We ran PBEsol on PrN in Fm-3m (+1% (001) biaxial strain) and found that its ρ is 8.244 g cm⁻³, its mean nearest-neighbor separation is 2.471 Å, its shortest Pr–neighbor distance in the first coordination shell is 2.471 Å, its distance from praseodymium to the furthest atom in its first coordination sphere is 2.512 Å and its (001) out-of-plane strain is -0.651 %. As measured, unstrained PrN (cubic, Fm-3m) has a density of 7.46 g/cm³ (298 K). We ran PBE on Ge2C in P-3m1 and found that its ρ is 4.929 g cm⁻³, its mean nearest-neighbor separation is 2.099 Å, its lattice constant a is 3.713 Å, its cell length c is 8.874 Å and its average Ge-site bond length (first coordination sphere) is 2.311 Å. When zinc-blende ZnS in F-43m is calculated with PBE, the ρ is 4.012 g cm⁻³, the mean nearest-neighbor separation is 2.357 Å, the lattice constant a is 5.444 Å and the mean S-site bond distance (CN = 4) is 2.357 Å. When it is measured, the density is 4.1 g/cm³ (zinc blende, average for mineral) and a = 5.42 Å (β). When Lu in P63/mmc is calculated with PBEsol, the ρ is 10.56 g cm⁻³, the mean nearest-neighbor separation is 3.335 Å, the lattice constant a is 3.444 Å, the cell length c is 5.354 Å and the mean Lu-site bond distance (CN = 12) is 3.390 Å. When Lu (P63/mmc) is measured, the density is 9.841 g/cm³ (298 K) and a = 3.503, c = 5.551 Å (hcp). We ran PBE on sapphire (Al2O3) and found that its ρ is 3.865 g cm⁻³, its mean nearest-neighbor separation is 1.874 Å, its lattice constant a is 4.809 Å, its cell length c is 13.12 Å and its mean Al-site bond distance (CN = 6) is 1.933 Å. When it is measured, the density is 3.97 g/cm³ (α (corundum), 298 K) and a = 4.76, c = 12.99 Å (sapphire). We ran rev-vdW-DF2 on AlBSb2 in C2/m and found that its ρ is 4.919 g cm⁻³, its mean nearest-neighbor separation is 2.219 Å, its lattice constant a is 13.63 Å, its b is 3.964 Å, its cell length c is 7.126 Å and its lattice parameter β (conventional cell) is 99.48 deg. We ran PBE on MgCd3S2Se2 in P3m1 and found that its ρ is 4.445 g cm⁻³, its mean nearest-neighbor separation is 2.583 Å, its lattice constant a is 4.257 Å, its cell length c is 13.89 Å and its mean Cd-site bond distance (CN = 4) is 2.611 Å. We ran PBE on MgO in Cmc2_1 and found that its ρ is 2.756 g cm⁻³, its mean nearest-neighbor separation is 1.990 Å, its lattice constant a is 3.312 Å, its b is 5.736 Å, its cell length c is 5.113 Å and its mean Mg-site bond distance (CN = 4) is 1.994 Å. As measured, MgO (periclase, cubic, Fm-3m) has a density of 3.6 g/cm³. When TiSiO4 in Cmmm is calculated with LDA, the ρ is 4.340 g cm⁻³, the mean nearest-neighbor separation is 1.813 Å, the lattice constant a is 6.194 Å, the b is 6.242 Å, the cell length c is 2.770 Å and the mean Ti-site bond distance (CN = 6) is 1.926 Å. We ran PBEsol on BaCaAg2Si2 in Pmm2 and found that its ρ is 5.058 g cm⁻³, its mean nearest-neighbor separation is 2.752 Å, its lattice constant a is 4.349 Å, its b is 4.475 Å, its cell length c is 7.581 Å and its mean Ag-site bond distance (CN = 3) is 2.519 Å. When TiCoNi2Al4 in Pm is calculated with PBEsol, the ρ is 4.965 g cm⁻³, the mean nearest-neighbor separation is 2.408 Å, the lattice constant a is 6.059 Å, the b is 2.778 Å, the cell length c is 6.606 Å and the lattice parameter β (conventional cell) is 92.63 deg. We ran LDA on bcc Au (remark: doubtful) and found that its ρ is 19.70 g cm⁻³, its mean nearest-neighbor separation is 2.784 Å and its mean Au-site bond distance (CN = 8) is 2.784 Å. In the lab, Au (Fm-3m) shows a density of 19.3 g/cm³ (pure). We ran PBE on YIn2GaN4 in Pmm2 and found that its ρ is 7.199 g cm⁻³, its mean nearest-neighbor separation is 2.281 Å, its lattice constant a is 3.303 Å, its b is 4.739 Å, its cell length c is 6.547 Å and its mean Ga-site bond distance (CN = 6) is 2.279 Å. When LuNbO4 in P-4m2 is calculated with PBEsol, the ρ is 8.467 g cm⁻³, the mean nearest-neighbor separation is 2.059 Å, the lattice constant a is 3.526 Å, the cell length c is 5.236 Å and the mean Lu-site bond distance (CN = 4) is 2.116 Å. When PbTe in Pm-3m is calculated with PBEsol, the ρ is 9.278 g cm⁻³, the mean nearest-neighbor separation is 3.389 Å, the lattice constant a is 3.913 Å and the shortest interatomic distance involving Pb is 3.389 Å. When PbTe (Fm-3m) is measured, the density is 8.16 g/cm³ (given as specific gravity). We ran PBEsol on BiSb in Fm-3m and found that its ρ is 8.851 g cm⁻³, its mean nearest-neighbor separation is 3.142 Å, its lattice constant a is 6.285 Å and its shortest interatomic distance involving Bi is 3.142 Å. In experiments on BiSb (R-3m), the density is 8.392 g/cm³ (284.15 K, specific gravity of Bi-Sb alloy).